Relaxed structures from a DFT study of these cases:
- the reaction Al* + F* + HNMe2(g) → Al(NMe2)* + HF(g) at a top Al atom (originally bonded to 3 F and 3 O) on fluorinated α-Al2O3(0001), with 10.2 F per nm²
- the reaction Al(NMe2)* + 2 F* → Al vacancy + AlF2(NMe2)(g) at a top Al atom (originally bonded to 3 F and 3 O) on fluorinated α-Al2O3(0001), with 10.2 F per nm²
- the reaction Al* + 3 F* → Al vacancy + AlF3(g) at a top Al atom (originally bonded to 3 F and 3 O) on fluorinated α-Al2O3(0001), with 10.2 F per nm²
- the reaction Al* + 3 F* + HNMe2(g) → Al vacancy + AlF2(NMe2)(g) + HF(g) at a top Al atom (originally bonded to 3 F and 3 O) on fluorinated α-Al2O3(0001), with 10.2 F per nm²
- gaseous AlF2(NMe2)
- the reaction Al* + F* + Ga(NMe2)3(g) → Al(NMe2)* + GaF(NMe2)2(g) at a top Al atom (originally bonded to 3 F and 3 O) on fluorinated α-Al2O3(0001), with 10.2 F per nm²
- the reaction Al* + 3 F* + Ga(NMe2)3(g) → Al vacancy + AlF2(NMe2)(g) + GaF(NMe2)2(g) at a top Al atom (originally bonded to 3 F and 3 O) on fluorinated α-Al2O3(0001), with 10.2 F per nm²
- a top Al atom (originally bonded to 3 F and 3 O) carrying 1 NMe2 (the surface has 1 F fewer) on fluorinated α-Al2O3(0001), with 10.2 F per nm²

They can include metastable forms and reference structures, such as a clean host or a free molecule. Learned potentials proposed many of the starting structures, and made any amorphous part.

A slab (Al56C2F27H6NO70), relaxed in r2SCAN+rVV10 with the first 42 atoms held:
162
Lattice="12.5758 0 0 -6.2879 10.891 0 0 0 30" pbc="T T F"
F 8.126 1.446 6.001
F 3.639 3.002 6.001
F -0.848 4.56 6
F 7.23 6.113 6.001
F 2.74 7.672 6
F -1.755 9.225 6
F 6.331 10.783 6
Al 0.031 0.167 7.603
Al 8.114 1.724 7.604
Al 3.624 3.28 7.603
Al -0.867 4.836 7.604
Al 7.217 6.391 7.604
Al 2.726 7.947 7.604
Al -1.766 9.503 7.603
F 8.436 0.029 8.319
F 3.944 1.584 8.319
F -0.547 3.14 8.318
F 7.538 4.697 8.318
F 3.046 6.253 8.318
F -1.445 7.808 8.318
F 6.639 9.364 8.318
O 11.106 0.622 8.385
O 1.325 1.072 8.357
O 6.614 2.178 8.385
O 9.409 2.628 8.357
O 2.123 3.734 8.385
O 4.918 4.184 8.357
O -2.368 5.29 8.385
O 0.427 5.74 8.357
O 5.716 6.846 8.385
O -4.065 7.295 8.357
O 1.225 8.402 8.385
O 4.02 8.852 8.357
O -3.267 9.957 8.384
O -0.472 10.407 8.357
Al 5.508 1.033 9.221
Al 1.017 2.589 9.221
Al 9.102 4.145 9.221
Al 4.61 5.701 9.221
Al 0.118 7.257 9.221
Al -4.372 8.813 9.221
Al 3.712 10.369 9.221
Al 2.673 0.477 9.54
Al 10.747 2.034 9.533
Al -2.728 6.692 9.543
Al 5.36 8.242 9.535
Al 0.866 9.807 9.541
Al 6.251 3.582 9.552
Al 1.765 5.134 9.55
O 4.298 0.109 10.477
O 6.815 0.523 10.497
O 9.609 0.901 10.46
O -0.202 1.675 10.451
O 2.328 2.086 10.49
O 5.124 2.453 10.486
O 7.878 3.227 10.462
O 10.412 3.645 10.482
O 0.627 4.013 10.48
O 3.386 4.778 10.469
O 5.915 5.196 10.477
O 8.714 5.571 10.476
O -1.109 6.339 10.472
O 1.419 6.752 10.486
O 4.221 7.122 10.467
O 6.99 7.887 10.459
O -3.061 8.31 10.487
O -0.269 8.687 10.48
O 2.494 9.436 10.464
O 5.02 9.851 10.467
O -4.75 10.239 10.457
Al 0.022 0.016 11.238
Al 8.091 1.577 11.295
Al 3.608 3.128 11.334
Al -0.891 4.684 11.317
Al 7.187 6.228 11.308
Al 2.711 7.768 11.294
Al -1.78 9.352 11.293
Al 0.9 2.61 11.827
Al 8.949 4.181 11.825
Al 4.471 5.686 11.829
Al -0.017 7.245 11.826
Al -4.48 8.794 11.805
Al 3.58 10.343 11.779
Al 5.388 1.057 11.86
O 11.184 0.479 12.549
O 8.388 0.14 12.639
O 1.091 0.95 12.631
O 9.196 2.53 12.608
O 4.701 4.056 12.636
O 0.2 5.605 12.638
O 5.772 6.732 12.621
O 8.306 7.159 12.636
O 1.275 8.301 12.634
O 3.795 8.702 12.639
O 6.582 9.453 12.606
O -3.204 9.857 12.627
O 3.867 1.676 12.677
O 6.706 2.053 12.676
O -0.637 3.23 12.665
O 2.191 3.603 12.66
O 7.44 4.804 12.659
O -2.307 5.144 12.679
O 2.956 6.357 12.662
O -1.52 7.921 12.672
O -0.681 10.29 12.716
Al 10.767 2.06 13.412
Al 5.444 8.31 13.541
Al 0.964 9.904 13.524
Al 2.689 0.564 13.556
Al 1.808 5.201 13.646
Al -2.677 6.781 13.634
Al 6.3 3.672 13.68
Al 6.207 10.815 13.796
Al 8.069 1.631 13.916
Al -0.964 4.66 13.938
Al 7.119 6.24 13.905
Al 2.595 7.774 13.888
Al -1.888 9.327 13.885
Al 3.544 3.121 13.954
F 7.018 0.402 14.709
O 9.655 1.134 14.727
O -0.477 1.459 14.732
F 5.101 2.743 14.742
F 0.588 4.252 14.738
F 8.705 5.708 14.702
O 6.795 7.792 14.73
O 5.072 9.717 14.658
F -2.271 10.814 14.733
O 2.466 1.965 14.807
O 7.727 3.121 14.814
O 3.192 4.664 14.782
O 6.002 5.153 14.771
O -1.313 6.205 14.783
O 1.481 6.687 14.752
F 4.158 7.252 14.809
O -3.029 8.263 14.755
F -0.341 8.842 14.844
O 2.276 9.313 14.782
O -2.005 3.489 14.949
O -4.895 10.591 14.915
Al 3.585 10.332 15.267
Al 4.486 5.558 15.519
Al -0.024 7.125 15.507
Al -4.557 8.828 15.463
Al 1.079 1.425 15.639
Al 8.948 3.951 15.765
Al 10.888 1.904 16.083
F 10.446 0.162 16.775
F 9.57 2.617 16.983
H 0.269 4.075 16.957
F 8.668 4.961 17.041
F 4.413 5.826 17.135
F -0.011 7.307 17.136
F -4.613 9.026 17.105
N 0.042 1.961 17.164
C 0.302 3.316 17.735
H -6.231 10.84 17.909
H 1.283 3.353 18.214
C 0.111 0.971 18.284
H -0.458 3.546 18.485
H 1.053 1.09 18.822
H 11.864 1.136 18.982

A slab (Al56C2F27H6NO70), relaxed in r2SCAN+rVV10 with the first 42 atoms held:
162
Lattice="12.5758 0 0 -6.2879 10.891 0 0 0 30" pbc="T T F"
F 8.126 1.446 6.001
F 3.639 3.002 6.001
F -0.848 4.56 6
F 7.23 6.113 6.001
F 2.74 7.672 6
F -1.755 9.225 6
F 6.331 10.783 6
Al 0.031 0.167 7.603
Al 8.114 1.724 7.604
Al 3.624 3.28 7.603
Al -0.867 4.836 7.604
Al 7.217 6.391 7.604
Al 2.726 7.947 7.604
Al -1.766 9.503 7.603
F 8.436 0.029 8.319
F 3.944 1.584 8.319
F -0.547 3.14 8.318
F 7.538 4.697 8.318
F 3.046 6.253 8.318
F -1.445 7.808 8.318
F 6.639 9.364 8.318
O 11.106 0.622 8.385
O 1.325 1.072 8.357
O 6.614 2.178 8.385
O 9.409 2.628 8.357
O 2.123 3.734 8.385
O 4.918 4.184 8.357
O -2.368 5.29 8.385
O 0.427 5.74 8.357
O 5.716 6.846 8.385
O -4.065 7.295 8.357
O 1.225 8.402 8.385
O 4.02 8.852 8.357
O -3.267 9.957 8.384
O -0.472 10.407 8.357
Al 5.508 1.033 9.221
Al 1.017 2.589 9.221
Al 9.102 4.145 9.221
Al 4.61 5.701 9.221
Al 0.118 7.257 9.221
Al -4.372 8.813 9.221
Al 3.712 10.369 9.221
Al 2.672 0.477 9.541
Al 10.75 2.032 9.535
Al 6.249 3.583 9.547
Al -2.726 6.693 9.539
Al 5.358 8.245 9.538
Al 0.867 9.806 9.539
Al 1.765 5.133 9.551
O 4.299 0.106 10.472
O 6.814 0.521 10.491
O 9.615 0.904 10.469
O -0.203 1.67 10.464
O 2.325 2.083 10.494
O 5.124 2.452 10.479
O 7.876 3.229 10.455
O 10.413 3.642 10.484
O 0.625 4.01 10.482
O 3.386 4.777 10.467
O 5.915 5.198 10.475
O 8.713 5.572 10.472
O -1.107 6.337 10.468
O 1.42 6.75 10.485
O 4.22 7.124 10.466
O 6.987 7.893 10.46
O -3.062 8.307 10.483
O -0.267 8.684 10.474
O 2.496 9.44 10.463
O 5.019 9.863 10.486
O -4.75 10.242 10.467
Al 0.028 0.017 11.273
Al 8.085 1.576 11.284
Al 3.611 3.125 11.333
Al -0.892 4.686 11.314
Al 7.185 6.232 11.299
Al 2.712 7.773 11.292
Al -1.778 9.346 11.285
Al 5.385 1.047 11.85
Al 0.904 2.607 11.835
Al 8.941 4.185 11.813
Al 4.468 5.686 11.829
Al -0.008 7.236 11.82
Al -4.485 8.799 11.808
Al 3.586 10.352 11.793
O 8.378 0.138 12.633
O 11.186 0.509 12.615
O 9.168 2.53 12.591
O 4.702 4.055 12.63
O 0.2 5.595 12.636
O 5.771 6.738 12.614
O 8.306 7.156 12.628
O 1.28 8.291 12.62
O 3.799 8.707 12.64
O 6.58 9.475 12.621
O -3.195 9.849 12.619
O 1.077 0.961 12.668
O 3.872 1.67 12.658
O 6.695 2.049 12.665
O -0.63 3.214 12.683
O 2.194 3.601 12.661
O 7.435 4.803 12.651
O -2.302 5.136 12.666
O 2.957 6.353 12.661
O -1.512 7.909 12.659
O -0.676 10.278 12.701
Al 10.719 2.103 13.394
Al 2.704 0.553 13.544
Al 5.448 8.322 13.542
Al 0.963 9.886 13.518
Al -2.663 6.772 13.612
Al 6.292 3.669 13.669
Al 1.81 5.188 13.66
Al 8.037 1.615 13.899
Al -0.95 4.647 13.94
Al 7.108 6.239 13.889
Al 2.595 7.761 13.881
Al -1.876 9.314 13.874
Al 6.212 10.845 13.869
Al 3.545 3.11 13.955
F 7.004 0.388 14.705
O 9.624 1.097 14.712
F 5.108 2.734 14.731
F 8.712 5.69 14.675
O 1.482 6.678 14.746
O 6.8 7.782 14.723
O -3.008 8.235 14.738
O 5.077 9.714 14.678
F -2.243 10.797 14.723
O 2.498 1.931 14.78
O 7.719 3.107 14.802
F 0.585 4.256 14.756
O 3.203 4.656 14.782
O 6.003 5.148 14.762
O -1.316 6.185 14.787
F 4.161 7.251 14.8
F -0.334 8.827 14.82
O 2.264 9.294 14.767
O 10.519 3.454 14.871
O -4.841 10.54 14.898
O -0.424 1.43 15.027
Al 3.577 10.274 15.32
Al 4.491 5.557 15.521
Al -0.021 7.108 15.509
Al -4.53 8.789 15.454
Al 1.245 1.303 15.748
Al 8.906 4.028 15.716
Al 10.677 1.828 16.024
N 10.307 0.143 17.007
F 9.611 2.797 16.99
F 8.491 5.001 16.987
F 4.431 5.884 17.126
F 0.007 7.379 17.124
F -4.578 8.964 17.095
H 5.964 10.178 17.199
H 8.249 0.677 17.277
F 0.955 1.619 17.339
C 9.075 0.246 17.847
C 5.069 10.339 17.794
H 4.711 9.361 18.126
H 2.492 10.142 18.188
H 11.629 0.037 18.671
H 9.251 0.878 18.718
